brownmillerite-type Sr₂Co₂O₅ [Ima2, no. 46] was studied in HSE06+D3 (remark: in its own antiferromagnetic order), where its total magnetic moment per atom equals 0.00 μB/atom.